{"formula": "trigonal ordered Ta0.5Nb0.5N", "sg": "No. 157", "xc": "AM05", "density of states N(E) averaged over approximately E_F ± 0.4 eV [states/eV per atom]": 0.123}